First-principles data

DFT-PBE gives the (100) surface of barium strontium zirconium oxide (BaSrZr2O6) [I-42m, #121] (d_slab = 11.8 Å) a mean distance to the closest neighbouring atom of 2.155 Å, a height difference between the highest and lowest nuclei in the film of 10.83 Å and a closest atom–atom distance of 1.933 Å. PET-OMAD-S (machine-learned potential) predicts that CdZn3Se2Te2 [Cmm2, #35] has a bulk modulus B of 52 GPa. DFT (LDA) predicts that the (10-10) 4H-silicon carbide surface (H-terminated 10.7 Å slab) (remark: doubtful: it includes the strain energy of another functional's geometry) has an excess energy per unit surface area vs. the bulk and free H2 molecules of -0.305 J m⁻². LAK predicts that a 2D sheet of arsenic telluride (As2Te3) has an electron affinity (EA) of 3.91 eV. DFT-PBE predicts that Mo4AlCP2 [P-3m1, #164] has an average DOS within approximately ±0.4 eV of the Fermi level of 0.762 states/eV per atom. RPBE predicts that the (010) W3Ge2Si4 surface [C2/m, #12] (d_slab = 4.6 Å) has a workfunction of 4.45 eV. DFT-PBE gives Zn3TeO2 [Cmc21, #36] a volume per atom of 16.5 Å^3/atom. HSE06@PBE predicts that the (110) surface of zirconium silicate (ZrSiO4) [I41/amd, #141] (d_slab = 9.4 Å) has an electron affinity (EA) of 2.74 eV. rev-vdW-DF2 predicts that In_Cd in cadmium mercury zinc telluride (CdHg2ZnTe4) [I-4, #82] (1 of 4 replaced) (remark: doubtful: it includes the strain energy of another functional's geometry) has a substitution energy of 0.63 eV. DFT-PBE gives tantalum niobium carbide (Ta3NbC4) [R-3m, #166] a lattice constant a of 3.167 Å and a lattice parameter c of 31.05 Å. PBE+D3(BJ) gives a 2D sheet of Sn4S7Se [Cm, #8] (2L) a cleavage energy of 0.34 J m⁻². DFT-PBEsol gives the (11-20) surface of cadmium indium aluminum oxide (CdInAlO4) [R3m, #160] (d_slab = 8.3 Å) an ionisation energy of 5.93 eV.